DFT results

r2SCAN+SOC gives the (110) surface plane of intermetallic HfPd2Au [P4/mmm] (film thickness 4.8 Å) a WF of 4.5 eV.
HISS predicts that the iridium bismuth oxide Ir2BiO6 [P-31m] (remark: not the ground state) has a largest atomic spin magnetic moment of 0.773 Bohr magnetons.
HSE12 gives the (010) surface plane of barium magnesium aluminum arsenide Ba2MgAl2As4 [C2/m] (film thickness 4.0 Å) a theoretical band gap Eg of 2.1 eV.
DFT (r2SCAN) gives HfTiBi [Pnma] an average volume per atom of 21 Å3/atom.